[r2SCAN+rVV10] a-HfO₂ slab with 6.7 surface OH per nm², reaction HfCp2Cl2 → HfC10H10Cl* + Cl* (HfCp2Cl2 = dichlorobis(cyclopentadienyl)hafnium), 1.19 nm² cell (remark: one patch of a glass that a learned potential made; the saddle covers only part of the step): d_TS(Hf–Cl) of the bond cleaved in the reaction = 2.49 angstrom, lower bound on the imaginary frequency of the transition state = 43 cm-1
[r2SCAN+rVV10] bare Pt(111), reaction HfCl4 → HfCl3* + Cl*, 1.07 nm² cell (remark: its electronic state is in doubt): d_TS(Hf–Cl) of the bond cleaved in the reaction = 3.19 angstrom, lower bound on the imaginary frequency of the transition state = 62 cm-1, ΔE_ZPE of the transition state with respect to the isolated reactants = 0.00 eV
[r2SCAN+rVV10] bare Ir(111) slab, reaction HfCl4 → HfCl3* + Cl*, 1.02 nm² cell: d_TS(Hf–Cl) of the bond cleaved in the reaction = 3.16 angstrom, lower bound on the imaginary frequency of the transition state = 83 cm-1, ΔE_ZPE of the transition state with respect to the isolated reactants = 0.00 eV